Relaxed structures from a DFT study of interstitial H in amorphous In2O3 (in cells of 150 atoms)

They can include metastable forms and reference structures, such as a clean host or a free molecule. Learned potentials proposed many of the starting structures, and made any amorphous part.

A periodic cell (HIn60O90, charge +1), relaxed in r2SCAN:
151
Lattice="12.4862 0 0 0 12.4862 0 0 0 12.4862" pbc="T T T"
In 11.414 6.61 0.028
O 8.185 3.734 0.265
O 0.496 0.749 0.382
In 5.995 3.548 0.367
O 3.845 3.164 0.51
In 2.646 1.381 0.64
In 12.275 2.847 0.564
O 4.475 8.244 0.603
O 4.524 0.157 0.777
In 2.35 7.875 0.803
In 8.095 9.029 0.821
O 2.35 10.397 0.756
In 4.506 10.463 0.912
O 8.562 0.83 1.09
O 12.369 5.047 1.077
In 8.265 5.768 1.086
O 6.613 10.686 1.161
O 11.732 10.69 1.241
In 10.081 11.895 1.26
In 2.473 4.676 1.448
O 9.626 7.514 1.413
O 0.327 8.051 1.389
In 6.455 0.543 1.491
O 6.119 5.277 1.775
O 1.477 2.9 1.893
In 0.941 11.688 1.907
In 8.923 2.753 2.021
O 6.605 2.567 2.198
In 5.207 7.108 2.205
O 2.959 6.537 2.348
O 8.961 10.37 2.324
O 11.069 2.755 2.362
O 2.461 0.493 2.649
O 9.333 4.91 2.68
O 7.03 8.184 2.755
In 11.849 4.665 3.059
O 4.471 10.202 3.058
O 10.84 0.104 3.162
O 3.579 4.029 3.219
In 10.018 7.38 3.416
In 6.858 10.364 3.351
In 5.594 3.905 3.461
In 0.454 8.521 3.494
O 6.121 12.425 3.504
O 0.921 10.599 3.679
In 2.135 2.48 3.896
O 11.918 6.598 3.914
In 3.982 12.125 3.866
O 8.856 2.272 4.144
In 10.105 10.917 4.106
O 1.145 4.42 4.312
O 4.781 7.116 4.259
O 10.974 9.034 4.288
In 11.043 1.847 4.411
In 2.925 5.826 4.49
O 6.8 5.067 4.637
O 2.128 8.034 4.642
In 8.853 4.45 4.728
H 5.085 2.038 4.807
In 6.839 7.347 4.838
In 4.003 9.067 4.817
O 0.619 1.348 4.946
O 3.713 1.417 4.928
O 8.864 6.651 4.918
O 8.227 11.368 4.937
In 7.415 0.883 5.045
O 10.947 4.063 4.959
O 5.974 2.468 5.057
O 6.196 9.406 5.173
In 0.959 11.527 5.519
O 3.281 11.016 5.607
O 4.126 4.552 5.801
O 11.103 11.301 5.933
In 12.348 5.358 6.006
O 1.872 6.073 6.405
O 8.883 8.856 6.52
In 10.964 9.078 6.515
In 6.115 4.611 6.611
O 0.547 9.68 6.609
O 6.128 12.415 6.616
O 10.99 1.821 6.687
In 7.386 10.316 6.713
O 8.46 4.533 6.843
O 8.503 1.324 6.882
In 4.548 1.468 6.891
O 6.718 6.806 6.895
O 11.156 6.896 6.946
In 1.822 8.085 6.918
O 3.853 8.557 6.932
In 0.573 1.925 7.102
In 8.913 6.744 7.11
In 10.117 12.455 7.318
O 1.138 12.389 7.404
O 2.752 2.398 7.52
O 0.506 3.991 7.49
In 2.883 4.543 7.502
In 4.002 10.735 7.647
O 6.087 2.647 7.842
In 9.521 3.006 7.805
In 5.2 7.49 8.231
O 5.872 9.858 8.193
O 4.934 5.242 8.307
O 8.535 11.315 8.271
In 7.155 0.691 8.378
O 4.238 0.15 8.593
In 0.377 10.75 8.602
O 0.889 7.747 8.701
O 11.111 9.479 8.654
O 2.426 10.328 8.924
O 9.373 7.229 9.042
O 11.101 12.111 9.107
O 10.648 3.995 9.22
In 2.569 1.273 9.331
In 11.413 7.389 9.283
O 0.527 1.779 9.397
O 2.246 4.836 9.461
O 8.502 2.015 9.612
In 5.936 3.848 9.574
In 0.218 3.965 9.716
O 7.731 4.809 9.93
O 3.832 7.492 9.85
In 9.783 10.485 9.937
O 6.421 7.834 9.964
O 4.299 2.459 10.159
In 1.9 6.833 10.242
In 6.47 10.016 10.205
O 6.835 12.189 10.237
O 12.372 5.963 10.615
In 8.162 6.818 10.584
O 0.418 11.082 10.78
In 11.915 0.567 10.879
In 9.374 3.836 10.883
In 4.967 0.436 11.025
In 2.548 10.566 10.982
In 3.216 4.034 11.129
O 2.828 0.304 11.18
O 8.298 9.591 11.176
O 4.701 10.612 11.214
O 5.263 4.877 11.341
O 11.017 8.334 11.286
In 8.396 0.89 11.374
In 5.071 6.989 11.432
O 1.673 8.594 11.437
O 1.255 3.293 11.553
O 9.989 11.963 11.573
O 10.713 2.281 11.692
O 9.616 5.76 11.816
O 6.463 1.641 11.982
O 2.781 5.973 12.169
In 12.39 9.542 12.185
O 7.136 7.216 12.477

A periodic cell (HIn60O90, charge +1), relaxed in HSE06:
151
Lattice="12.4862 0 0 0 12.4862 0 0 0 12.4862" pbc="T T T"
In 6.014 3.542 0.347
O 8.192 3.719 0.258
O 0.54 0.771 0.383
O 3.864 3.143 0.495
In 2.665 1.368 0.644
In 12.299 2.864 0.562
O 4.464 8.217 0.616
O 2.366 10.45 0.732
O 4.541 0.148 0.777
In 2.354 7.806 0.803
In 8.082 9.021 0.819
In 4.503 10.456 0.92
O 8.555 0.826 1.087
O 12.27 5.043 1.061
In 8.265 5.757 1.073
O 6.601 10.663 1.179
O 11.75 10.738 1.207
In 10.068 11.889 1.264
O 9.595 7.498 1.425
O 0.381 8.091 1.425
In 6.454 0.546 1.504
In 2.589 4.64 1.479
O 6.112 5.278 1.763
O 1.499 2.933 1.89
In 0.967 11.688 1.892
In 8.937 2.75 2.02
O 6.611 2.568 2.176
In 5.214 7.104 2.221
O 8.963 10.36 2.309
O 11.084 2.761 2.368
O 2.99 6.503 2.365
O 2.473 0.498 2.649
O 9.274 4.875 2.674
O 7.008 8.19 2.761
In 11.88 4.668 3.056
O 4.456 10.211 3.072
O 10.782 0.106 3.176
O 3.622 3.993 3.25
In 5.636 3.897 3.448
In 10.027 7.387 3.413
In 6.839 10.36 3.352
In 0.458 8.533 3.51
O 6.117 12.423 3.503
O 0.905 10.619 3.676
In 2.138 2.474 3.897
O 11.913 6.605 3.891
In 3.98 12.124 3.883
O 8.854 2.279 4.146
In 10.08 10.914 4.109
O 1.165 4.431 4.301
O 4.78 7.128 4.268
O 10.967 9.041 4.288
In 11.041 1.857 4.399
In 2.931 5.824 4.504
O 2.131 8.045 4.648
In 8.856 4.461 4.723
O 6.796 5.063 4.652
H 5.085 2.032 4.8
In 6.832 7.352 4.845
In 4.006 9.069 4.834
O 0.609 1.379 4.936
O 3.708 1.408 4.939
O 10.953 4.085 4.941
O 8.852 6.668 4.899
O 8.205 11.361 4.928
O 5.969 2.459 5.035
In 7.419 0.886 5.05
O 6.199 9.405 5.178
In 0.931 11.505 5.519
O 3.29 11.005 5.619
O 4.11 4.584 5.828
O 11.07 11.285 5.939
In 12.342 5.356 6.005
O 1.85 6.077 6.402
O 8.882 8.861 6.55
In 10.953 9.086 6.526
In 6.101 4.627 6.61
O 0.531 9.67 6.62
O 6.146 12.446 6.622
O 10.994 1.826 6.68
In 7.386 10.322 6.714
O 8.485 4.543 6.832
O 8.519 1.332 6.884
In 4.546 1.472 6.89
O 6.72 6.809 6.896
O 11.157 6.907 6.927
In 1.809 8.081 6.915
O 3.838 8.55 6.954
In 0.575 1.919 7.097
In 8.92 6.75 7.097
In 10.133 12.47 7.322
O 1.08 12.374 7.37
O 2.751 2.405 7.521
O 0.501 3.985 7.483
In 2.861 4.545 7.501
In 3.983 10.731 7.661
O 6.076 2.664 7.831
In 9.527 3.013 7.793
In 5.194 7.484 8.237
O 5.866 9.879 8.192
O 4.939 5.255 8.302
O 8.541 11.333 8.259
In 7.168 0.709 8.369
O 4.205 0.157 8.561
In 0.369 10.757 8.615
O 0.893 7.75 8.705
O 11.1 9.49 8.677
O 2.413 10.354 8.943
O 9.39 7.171 9.039
O 11.101 12.122 9.114
O 10.65 3.949 9.229
In 2.59 1.304 9.343
In 11.416 7.408 9.286
O 0.551 1.765 9.391
O 2.248 4.844 9.457
O 8.512 1.993 9.622
In 5.908 3.86 9.563
In 0.219 3.957 9.706
O 7.715 4.767 9.943
O 3.843 7.458 9.871
In 9.768 10.53 9.928
O 6.428 7.835 9.955
O 4.302 2.475 10.162
In 1.899 6.837 10.241
In 6.466 10.021 10.198
O 6.812 12.201 10.212
O 12.372 5.957 10.582
In 8.144 6.768 10.551
O 0.414 11.079 10.791
In 11.924 0.575 10.888
In 9.377 3.806 10.881
In 4.972 0.428 11.04
In 2.546 10.581 10.994
In 3.203 4.038 11.13
O 2.855 0.318 11.174
O 8.29 9.642 11.175
O 4.706 10.603 11.221
O 5.252 4.88 11.348
O 11.062 8.308 11.315
In 8.372 0.87 11.372
In 5.094 6.994 11.437
O 1.252 3.301 11.528
O 1.698 8.586 11.46
O 9.979 11.984 11.575
O 10.758 2.291 11.693
O 9.589 5.744 11.794
O 6.46 1.627 11.986
O 2.753 5.936 12.193
In 12.417 9.53 12.207
In 11.389 6.572 12.469
O 7.149 7.211 12.455

A periodic cell (HIn60O90, charge -1), relaxed in r2SCAN:
151
Lattice="12.4862 0 0 0 12.4862 0 0 0 12.4862" pbc="T T T"
In 11.423 6.617 0.011
O 0.469 0.73 0.335
O 8.15 3.699 0.278
In 12.218 2.812 0.547
In 5.925 3.544 0.461
In 2.635 1.357 0.632
O 3.783 3.17 0.56
O 4.517 8.196 0.604
In 2.369 7.955 0.741
O 2.371 10.322 0.736
In 8.097 9.003 0.827
O 4.523 0.107 0.864
In 4.542 10.405 0.917
O 8.572 0.797 1.098
O 12.358 5.038 1.087
In 8.226 5.739 1.085
O 11.73 10.632 1.163
O 6.649 10.662 1.179
In 10.092 11.857 1.238
O 0.307 8.028 1.287
In 2.31 4.75 1.433
O 9.615 7.476 1.421
In 6.475 0.513 1.527
O 6.169 5.266 1.733
O 1.442 2.887 1.842
In 0.909 11.624 1.853
In 8.875 2.717 2.033
In 5.156 6.98 2.209
O 6.55 2.532 2.278
O 11.033 2.718 2.339
O 2.867 6.631 2.303
O 8.997 10.323 2.317
O 2.356 0.417 2.588
O 9.316 4.854 2.677
O 7.01 8.116 2.754
In 11.679 4.666 3.03
O 4.501 10.193 3.036
O 10.903 0.069 3.122
O 3.523 4.239 3.183
In 9.934 7.402 3.438
In 0.41 8.466 3.416
In 6.865 10.31 3.37
O 6.149 12.378 3.535
O 0.813 10.545 3.629
In 2.026 2.54 3.814
In 5.369 3.505 3.752
In 3.986 12.187 3.765
O 11.848 6.595 3.858
O 8.875 2.177 4.148
In 10.138 10.91 4.09
O 1.053 4.46 4.25
O 3.871 1.725 4.348
O 4.706 7.074 4.263
O 10.96 9.013 4.282
In 11.026 1.818 4.419
In 2.857 5.864 4.422
O 6.688 5.002 4.581
O 2.073 8.02 4.608
In 8.74 4.355 4.709
In 6.782 7.25 4.813
In 3.999 9.069 4.783
O 0.607 1.402 4.936
O 8.82 6.561 4.904
O 8.265 11.313 4.914
O 10.88 4.039 4.952
In 7.404 0.784 5.131
O 6.214 9.326 5.164
O 6.268 2.487 5.364
O 3.243 11.007 5.428
In 0.984 11.489 5.451
O 4.184 4.191 5.855
O 11.08 11.283 5.944
In 12.33 5.319 5.966
In 4.486 1.971 6.426
O 1.942 6.021 6.36
O 8.923 8.801 6.473
In 10.99 9.088 6.509
O 0.577 9.675 6.584
H 3.753 0.365 6.685
O 10.927 1.764 6.7
In 6.21 4.571 6.654
In 7.418 10.246 6.732
O 6.211 12.092 6.68
O 8.474 4.496 6.849
O 6.742 6.78 6.889
O 11.203 6.889 6.907
In 1.86 8.078 6.855
O 3.865 8.537 6.855
O 8.412 1.211 7.038
In 0.53 1.918 7.141
In 8.936 6.715 7.077
O 1.079 12.393 7.294
In 10.049 12.38 7.366
O 2.693 2.457 7.527
O 0.428 4 7.487
In 2.919 4.574 7.543
In 4.227 11.105 7.507
In 9.451 2.923 7.847
O 6.014 2.693 7.944
In 5.204 7.572 8.2
O 5.837 9.804 8.195
O 4.911 5.306 8.263
O 8.591 11.121 8.338
In 6.853 0.712 8.433
In 0.456 10.787 8.543
O 11.2 9.481 8.641
O 0.966 7.749 8.655
O 2.589 10.614 8.803
O 4.659 0.192 8.985
O 9.436 7.198 9
O 11.137 12.115 9.107
O 10.622 3.929 9.233
In 11.472 7.393 9.226
In 2.79 1.29 9.284
O 0.66 1.751 9.397
O 2.22 4.844 9.469
In 5.891 3.931 9.625
O 8.395 2.092 9.674
In 0.198 3.952 9.703
O 3.87 7.503 9.868
O 6.475 7.843 9.92
O 7.696 4.901 9.952
In 9.841 10.435 9.96
O 4.263 2.575 10.223
In 1.932 6.832 10.223
In 6.546 10.025 10.165
O 6.995 12.136 10.336
O 12.372 5.985 10.583
In 8.242 6.901 10.585
O 0.504 11.078 10.714
In 11.977 0.568 10.838
In 9.307 3.84 10.877
In 2.641 10.581 10.885
In 5.034 0.369 11.108
O 2.866 0.317 11.196
In 3.159 4.061 11.185
O 11.02 8.341 11.23
O 8.351 9.492 11.178
O 1.715 8.634 11.339
O 4.767 10.558 11.254
In 8.446 0.895 11.379
O 5.217 4.91 11.403
In 5.165 7.019 11.411
O 1.169 3.345 11.559
O 10.034 11.933 11.571
O 10.667 2.243 11.667
O 9.626 5.743 11.831
O 6.449 1.626 12.053
In 12.425 9.545 12.083
O 2.671 5.985 12.166
O 7.17 7.228 12.445

A periodic cell (HIn60O90, charge -1), relaxed in HSE06:
151
Lattice="12.4862 0 0 0 12.4862 0 0 0 12.4862" pbc="T T T"
O 0.513 0.748 0.329
O 8.155 3.688 0.286
In 5.93 3.557 0.462
In 2.66 1.362 0.639
In 12.247 2.82 0.551
O 3.786 3.183 0.557
O 4.521 8.182 0.601
In 2.376 7.943 0.723
O 2.399 10.319 0.717
In 8.101 9.005 0.818
O 4.546 0.096 0.852
In 4.552 10.401 0.925
O 8.556 0.798 1.102
O 12.339 5.036 1.082
In 8.236 5.737 1.074
O 11.758 10.685 1.12
O 6.645 10.637 1.201
In 10.088 11.86 1.246
O 0.335 8.055 1.29
In 2.349 4.743 1.445
O 9.582 7.47 1.435
In 6.466 0.534 1.544
O 6.184 5.299 1.694
O 1.466 2.902 1.846
In 0.956 11.608 1.823
In 8.885 2.716 2.034
In 5.165 6.986 2.212
O 6.516 2.547 2.278
O 11.043 2.73 2.337
O 2.881 6.626 2.287
O 9.014 10.318 2.294
O 2.381 0.399 2.567
O 9.299 4.838 2.673
O 6.988 8.122 2.77
In 11.663 4.684 3.02
O 10.836 0.079 3.142
O 4.486 10.199 3.051
O 3.532 4.254 3.219
In 9.921 7.42 3.439
In 0.392 8.474 3.408
In 6.837 10.302 3.372
O 6.134 12.377 3.536
O 0.798 10.554 3.616
In 2.014 2.572 3.826
In 5.356 3.48 3.785
O 11.825 6.616 3.814
In 3.98 12.19 3.785
O 8.868 2.194 4.145
In 10.112 10.91 4.096
O 1.041 4.499 4.227
O 4.693 7.079 4.255
O 10.946 9.023 4.284
O 3.834 1.723 4.365
In 11.02 1.838 4.41
In 2.827 5.903 4.394
O 6.679 4.981 4.595
O 2.057 8.034 4.599
In 8.737 4.366 4.701
In 6.761 7.24 4.819
In 4.003 9.07 4.802
O 0.588 1.47 4.927
O 10.875 4.06 4.941
O 8.798 6.574 4.89
O 8.233 11.297 4.896
In 7.407 0.77 5.139
O 6.21 9.317 5.173
O 6.255 2.443 5.369
O 3.247 11 5.444
In 0.99 11.424 5.452
O 4.212 4.148 5.895
In 12.328 5.303 5.968
O 11.04 11.253 5.955
O 1.948 6.002 6.343
In 4.481 1.976 6.44
O 8.92 8.799 6.509
In 10.977 9.09 6.522
O 0.567 9.652 6.602
H 3.76 0.364 6.681
O 10.926 1.766 6.7
In 6.221 4.563 6.665
In 7.413 10.244 6.737
O 6.226 12.087 6.708
O 8.484 4.491 6.84
In 1.85 8.054 6.848
O 6.745 6.771 6.889
O 11.206 6.89 6.882
O 3.852 8.478 6.85
O 8.423 1.209 7.041
In 0.532 1.908 7.132
In 8.94 6.716 7.063
O 1.016 12.372 7.246
In 10.064 12.389 7.371
O 2.687 2.451 7.539
O 0.419 3.987 7.48
In 2.929 4.569 7.539
In 4.238 11.144 7.538
In 9.455 2.922 7.846
O 6.029 2.702 7.958
In 5.203 7.565 8.202
O 5.822 9.808 8.2
O 4.92 5.309 8.258
O 8.604 11.127 8.321
In 6.865 0.729 8.434
O 0.965 7.727 8.646
In 0.452 10.799 8.551
O 11.198 9.486 8.667
O 2.586 10.651 8.809
O 4.658 0.229 8.998
O 9.456 7.129 8.996
O 11.137 12.122 9.118
O 10.626 3.89 9.243
In 11.475 7.402 9.232
In 2.802 1.334 9.318
O 0.675 1.734 9.392
O 2.223 4.854 9.454
In 5.869 3.946 9.627
O 8.426 2.064 9.687
In 0.203 3.948 9.69
O 3.888 7.478 9.882
O 6.494 7.838 9.907
O 7.691 4.856 9.977
In 9.828 10.482 9.95
O 4.251 2.62 10.223
In 1.939 6.836 10.215
In 6.548 10.019 10.162
O 6.988 12.135 10.319
O 12.378 5.977 10.556
In 8.24 6.845 10.559
O 0.507 11.077 10.717
In 11.985 0.578 10.85
In 9.321 3.808 10.886
In 2.642 10.595 10.889
In 5.045 0.346 11.114
O 2.892 0.33 11.205
In 3.146 4.085 11.187
O 8.354 9.545 11.175
O 11.05 8.303 11.254
O 1.725 8.638 11.333
O 4.773 10.552 11.255
In 8.416 0.877 11.387
O 5.211 4.926 11.41
In 5.195 7.027 11.412
O 1.17 3.354 11.539
O 10.024 11.958 11.579
O 10.712 2.255 11.68
O 9.628 5.721 11.827
O 6.437 1.625 12.053
In 12.431 9.534 12.08
O 2.634 5.975 12.171
O 7.201 7.238 12.415
In 11.437 6.581 12.465

A periodic cell (HIn60O90, charge +1), relaxed in r2SCAN:
151
Lattice="12.4862 0 0 0 12.4862 0 0 0 12.4862" pbc="T T T"
In 11.385 6.621 0.034
O 7.116 7.209 0.001
O 8.185 3.725 0.277
O 0.493 0.752 0.377
In 5.995 3.546 0.399
O 3.848 3.155 0.549
In 2.631 1.373 0.605
In 12.254 2.86 0.575
O 4.474 8.23 0.633
O 4.518 0.155 0.762
In 2.345 7.887 0.804
In 8.069 9.022 0.838
O 2.345 10.386 0.756
In 4.497 10.459 0.924
O 8.564 0.817 1.087
O 12.315 5.052 1.078
In 8.25 5.76 1.097
O 6.604 10.695 1.182
O 11.733 10.679 1.246
In 10.073 11.872 1.266
O 9.608 7.514 1.421
O 0.324 8.058 1.383
In 6.456 0.517 1.484
In 2.505 4.667 1.479
O 6.125 5.228 1.811
O 1.467 2.919 1.879
In 0.937 11.686 1.9
In 8.932 2.738 2.022
O 6.629 2.525 2.218
In 5.21 7.053 2.224
O 2.943 6.539 2.344
O 8.951 10.354 2.341
O 11.069 2.752 2.377
O 2.444 0.499 2.614
O 9.342 4.909 2.68
O 7.002 8.175 2.767
In 11.796 4.693 3.058
O 4.468 10.253 3.072
O 10.816 0.111 3.162
O 3.594 4.04 3.288
In 9.993 7.418 3.428
In 6.843 10.381 3.375
In 0.423 8.556 3.483
O 6.113 12.466 3.519
In 5.612 3.731 3.557
O 0.91 10.621 3.683
In 2.052 2.448 3.849
O 11.901 6.627 3.917
In 3.984 12.197 3.873
O 8.852 2.29 4.148
In 10.081 10.943 4.13
O 1.126 4.45 4.299
O 4.728 7.116 4.281
O 10.96 9.063 4.298
In 11.013 1.852 4.428
In 2.835 5.912 4.435
O 6.765 5.09 4.629
O 2.099 8.066 4.636
In 8.837 4.467 4.718
In 3.995 9.099 4.81
O 0.57 1.345 4.944
O 3.583 1.459 4.92
O 8.849 6.662 4.922
In 6.801 7.326 4.853
O 8.207 11.403 4.937
O 10.937 4.081 4.969
In 7.374 0.949 5.07
O 6.193 9.397 5.181
O 6.053 2.606 5.338
H 3.877 3.66 5.348
In 0.974 11.549 5.522
O 3.283 11.039 5.6
O 4.064 4.496 5.798
O 11.103 11.318 5.95
In 12.344 5.378 6.003
O 1.919 6.087 6.399
O 8.892 8.884 6.527
In 10.972 9.104 6.526
In 6.26 4.474 6.638
O 0.557 9.703 6.62
O 6.15 12.382 6.614
In 4.635 1.521 6.746
O 11 1.833 6.71
In 7.386 10.342 6.712
O 8.497 4.535 6.847
O 8.51 1.323 6.91
O 6.732 6.777 6.909
O 11.159 6.914 6.943
In 1.836 8.112 6.933
O 3.864 8.567 6.922
In 0.588 1.945 7.097
In 8.916 6.773 7.108
In 10.114 12.463 7.341
O 1.165 12.415 7.406
O 2.802 2.437 7.475
O 0.523 4.02 7.495
In 2.817 4.56 7.575
In 4.025 10.774 7.633
In 9.535 2.998 7.824
O 6.119 2.595 7.98
O 4.917 5.185 8.199
In 5.207 7.479 8.212
O 5.875 9.858 8.193
O 8.541 11.311 8.3
In 7.144 0.69 8.401
O 4.282 0.195 8.535
In 0.388 10.778 8.602
O 0.893 7.7 8.689
O 11.131 9.484 8.666
O 2.442 10.33 8.906
O 9.371 7.239 9.046
O 11.122 12.118 9.114
O 10.646 4.023 9.229
In 2.615 1.28 9.268
In 11.412 7.389 9.284
O 0.563 1.798 9.387
O 2.222 4.835 9.518
O 8.552 2.006 9.638
In 5.891 3.868 9.606
In 0.2 3.959 9.752
O 3.834 7.418 9.825
O 7.705 4.816 9.931
O 6.411 7.83 9.96
In 9.793 10.475 9.954
O 4.263 2.473 10.194
In 6.474 10.015 10.202
In 1.887 6.832 10.265
O 6.832 12.187 10.26
O 12.357 5.969 10.633
In 8.152 6.821 10.585
O 0.434 11.087 10.782
In 11.933 0.58 10.877
In 9.353 3.833 10.882
In 4.966 0.445 11.029
In 2.559 10.572 10.968
O 2.829 0.3 11.142
In 3.197 4.03 11.174
O 8.291 9.583 11.191
O 4.703 10.593 11.223
O 11.013 8.348 11.285
In 8.403 0.881 11.383
O 5.242 4.884 11.368
In 5.067 7.002 11.44
O 1.685 8.601 11.427
O 1.244 3.287 11.581
O 10.001 11.954 11.579
O 10.726 2.292 11.683
O 9.591 5.763 11.817
O 6.461 1.651 11.989
O 2.764 5.973 12.193
In 12.398 9.548 12.179

A periodic cell (HIn60O90, charge +1), relaxed in HSE06:
151
Lattice="12.4862 0 0 0 12.4862 0 0 0 12.4862" pbc="T T T"
O 8.192 3.714 0.275
O 0.535 0.773 0.375
In 6.013 3.542 0.386
O 3.866 3.13 0.533
In 2.649 1.359 0.609
In 12.278 2.877 0.573
O 4.463 8.201 0.645
O 2.362 10.442 0.728
O 4.536 0.146 0.767
In 2.352 7.812 0.806
In 8.062 9.018 0.834
In 4.495 10.451 0.932
O 8.559 0.815 1.086
O 12.211 5.047 1.062
In 8.25 5.752 1.086
O 6.593 10.675 1.203
O 11.751 10.726 1.209
In 10.064 11.869 1.269
O 9.579 7.501 1.43
O 0.383 8.1 1.423
In 6.458 0.52 1.502
In 2.626 4.623 1.516
O 6.117 5.229 1.797
O 1.485 2.953 1.882
In 0.963 11.683 1.884
In 8.944 2.737 2.022
O 6.633 2.529 2.206
In 5.223 7.052 2.238
O 8.956 10.347 2.32
O 11.08 2.757 2.382
O 2.979 6.498 2.363
O 2.454 0.502 2.61
O 9.296 4.883 2.675
O 6.985 8.179 2.775
In 11.825 4.696 3.055
O 4.454 10.256 3.083
O 10.761 0.114 3.175
O 3.631 3.984 3.322
In 10 7.42 3.423
In 6.828 10.377 3.377
In 0.424 8.569 3.501
O 6.107 12.466 3.523
In 5.649 3.724 3.554
O 0.892 10.639 3.681
In 2.055 2.436 3.851
O 11.896 6.634 3.893
In 3.98 12.187 3.885
In 10.058 10.938 4.13
O 8.848 2.3 4.152
O 1.145 4.468 4.291
O 4.728 7.13 4.284
O 10.95 9.067 4.297
In 11.008 1.862 4.416
In 2.829 5.93 4.451
O 6.766 5.09 4.638
O 2.101 8.073 4.64
In 8.844 4.481 4.711
In 4.002 9.098 4.828
O 0.556 1.376 4.934
O 3.56 1.422 4.937
O 8.84 6.68 4.91
In 6.795 7.328 4.861
O 8.187 11.393 4.923
O 10.942 4.103 4.953
In 7.376 0.953 5.078
O 6.197 9.396 5.185
O 6.042 2.606 5.337
H 3.877 3.732 5.302
In 0.948 11.527 5.521
O 3.288 11.015 5.61
O 4.05 4.539 5.8
In 12.337 5.375 6.004
O 11.068 11.302 5.954
O 1.894 6.093 6.406
In 10.958 9.112 6.537
In 6.264 4.47 6.632
O 8.888 8.893 6.559
O 0.539 9.691 6.629
O 6.175 12.406 6.618
In 4.629 1.525 6.738
O 11.002 1.839 6.703
In 7.382 10.354 6.713
O 8.504 4.536 6.835
O 8.525 1.331 6.915
O 6.735 6.783 6.912
O 11.161 6.925 6.928
In 1.824 8.111 6.939
O 3.851 8.552 6.944
In 0.588 1.939 7.093
In 8.92 6.786 7.097
In 10.129 12.477 7.345
O 1.103 12.398 7.372
O 2.799 2.45 7.472
O 0.516 4.013 7.486
In 2.803 4.56 7.566
In 4.005 10.77 7.644
In 9.538 3.002 7.814
O 6.111 2.601 7.978
O 4.926 5.183 8.181
In 5.203 7.464 8.217
O 5.867 9.882 8.193
O 8.546 11.333 8.291
In 7.152 0.71 8.393
O 4.241 0.205 8.479
In 0.38 10.784 8.616
O 0.896 7.72 8.703
O 11.116 9.497 8.689
O 2.431 10.357 8.925
O 9.388 7.178 9.044
O 11.124 12.131 9.122
O 10.647 3.976 9.235
In 2.64 1.31 9.276
In 11.415 7.41 9.288
O 0.591 1.786 9.38
O 2.226 4.841 9.509
In 5.864 3.876 9.596
O 8.559 1.99 9.651
In 0.202 3.95 9.74
O 3.849 7.376 9.844
O 7.688 4.777 9.943
In 9.776 10.525 9.944
O 6.417 7.831 9.952
O 4.267 2.485 10.201
In 6.469 10.022 10.194
O 6.806 12.202 10.236
In 1.887 6.833 10.263
O 12.359 5.963 10.597
In 8.134 6.772 10.553
O 0.431 11.082 10.791
In 11.944 0.588 10.886
In 9.355 3.805 10.88
In 2.559 10.586 10.981
O 2.861 0.312 11.134
In 4.975 0.442 11.056
In 3.181 4.032 11.175
O 8.283 9.634 11.187
O 4.71 10.583 11.231
O 11.06 8.321 11.315
In 8.38 0.866 11.383
O 5.232 4.884 11.373
In 5.089 7.003 11.447
O 1.715 8.588 11.452
O 1.238 3.294 11.556
O 9.989 11.975 11.58
O 10.767 2.3 11.684
O 9.563 5.747 11.796
O 6.462 1.639 12.002
O 2.74 5.931 12.22
In 12.429 9.533 12.199
In 11.359 6.583 12.473
O 7.13 7.207 12.466
